Within LDA, CsGeBrCl2 [Cm] (remark: doubtful) is found to have an energy of mixing from CsGeCl3 and CsGeBr3 in the R3m structure of 5.112 meV/atom.